Compound & Symmetry & Functional & Result \\
\hline
Al$_4$As$_2$PSb & R3m & SOGGA & elastic constant C33 136.3 GPa; elastic constant C44 31.11 GPa; Poisson's ratio (Hill average) 0.281; Vickers hardness (empirical estimate) 5.446 GPa; longitudinal speed of sound in a polycrystal 5.726 km/s; transverse speed of sound in a polycrystal 3.159 km/s \\
RhW$_4$ & I4/m & GGA-PBEsol & elastic constant C33 401.1 GPa; elastic constant C44 124.4 GPa; Drude plasma energy (mean over directions) 5.066 eV; Drude plasma energy (in the basal plane) 4.995 eV; Drude plasma energy (along c) 5.205 eV; resistivity times mean free path, ρλ (mean over directions) 8.257 10⁻¹⁶ Ω m² \\
Nb2MoZn & P4/mmm & GGA-PBEsol & elastic constant C33 244.0 GPa; elastic constant C44 80.98 GPa; Drude plasma energy (mean over directions) 4.408 eV; Drude plasma energy (in the basal plane) 4.573 eV; Drude plasma energy (along c) 4.059 eV; resistivity times mean free path, ρλ (mean over directions) 13.97 10⁻¹⁶ Ω m² \\
BaLaO & P4/nmm & HSE12s & elastic constant C33 32.12 GPa; elastic constant C44 4.18 GPa; Poisson's ratio (Hill average) 0.284; longitudinal speed of sound in a polycrystal 3.003 km/s; transverse speed of sound in a polycrystal 1.649 km/s; elastic Debye temperature 159.7 K \\
CSn$_{11}$ & P3m1 & GGA-PBEsol & elastic constant C33 99.90 GPa; elastic constant C44 18.02 GPa; Poisson's ratio (Hill average) 0.313; Vickers hardness (empirical estimate) 2.925 GPa; longitudinal speed of sound in a polycrystal 3.514 km/s; transverse speed of sound in a polycrystal 1.832 km/s \\
Zr2TiC & P-6m2 & GGA-PBEsol & elastic constant C33 193.9 GPa; elastic constant C44 38.71 GPa; Poisson's ratio (Hill average) 0.294; longitudinal speed of sound in a polycrystal 5.796 km/s; transverse speed of sound in a polycrystal 3.133 km/s; elastic Debye temperature 407.6 K \\
CGe$_2$Sn$_3$ & I-4m2 & HSE & elastic constant C33 115.9 GPa; elastic constant C44 52.72 GPa; Poisson's ratio (Hill average) 0.251; Vickers hardness (empirical estimate) 6.498 GPa; longitudinal speed of sound in a polycrystal 4.665 km/s; transverse speed of sound in a polycrystal 2.690 km/s \\
AgBa$_2$FO$_2$ & R-3m & GGA-PBEsol & elastic constant C33 54.83 GPa; elastic constant C44 11.90 GPa; Poisson's ratio (Hill average) 0.383; longitudinal speed of sound in a polycrystal 3.521 km/s; transverse speed of sound in a polycrystal 1.536 km/s; elastic Debye temperature 184.3 K \\
CsLiPtF6 & P312 & GGA-PBEsol & elastic constant C33 46.81 GPa; elastic constant C44 11.43 GPa; Poisson's ratio (Hill average) 0.318; longitudinal speed of sound in a polycrystal 2.867 km/s; transverse speed of sound in a polycrystal 1.481 km/s; elastic Debye temperature 189.0 K \\
CdHg$_2$S$_4$Zn & P3m1 & GGA-PBEsol & elastic constant C33 111.6 GPa; elastic constant C44 16.29 GPa; Poisson's ratio (Hill average) 0.365; longitudinal speed of sound in a polycrystal 3.754 km/s; transverse speed of sound in a polycrystal 1.730 km/s; elastic Debye temperature 202.2 K \\
AsAuPd$_5$ & P4/mmm & GGA-PBEsol & elastic constant C33 246.7 GPa; elastic constant C44 63.68 GPa; Poisson's ratio (Hill average) 0.362; longitudinal speed of sound in a polycrystal 4.566 km/s; transverse speed of sound in a polycrystal 2.121 km/s; elastic Debye temperature 284.9 K \\
CaS$_3$Sr$_2$ & P-3m1 & GGA-PBEsol & elastic constant C33 93.92 GPa; elastic constant C44 45.14 GPa; Poisson's ratio (Hill average) 0.232; longitudinal speed of sound in a polycrystal 5.520 km/s; transverse speed of sound in a polycrystal 3.261 km/s; elastic Debye temperature 366.7 K \\
AlN$_2$RuTa$_2$ & P4/nmm & GGA-PBEsol & elastic constant C33 270.1 GPa; elastic constant C44 10.03 GPa; Poisson's ratio (Hill average) 0.366 \\
CaNRu & P4$_2$/mmc & HSE & elastic constant C33 132.1 GPa; elastic constant C44 50.84 GPa; Poisson's ratio (Hill average) 0.274; longitudinal speed of sound in a polycrystal 6.389 km/s; transverse speed of sound in a polycrystal 3.566 km/s; elastic Debye temperature 473.6 K \\
Mg2SnGeN4 & I-4 & B3LYP & elastic constant C33 193.0 GPa; elastic constant C44 122.9 GPa; Poisson's ratio (Hill average) 0.262; longitudinal speed of sound in a polycrystal 7.250 km/s; transverse speed of sound in a polycrystal 4.117 km/s; elastic Debye temperature 579.1 K \\
manganese platinum carbide (Mn₃PtC) & No. 115 & r²SCAN & elastic constant C33 318.7 GPa; elastic constant C44 84.22 GPa; highest zone-centre vibration of the computed cell 674.0 cm⁻¹; largest spin moment on one atom 3.291 μB; Poisson's ratio (Hill average) 0.241; longitudinal speed of sound in a polycrystal 5.187 km/s \\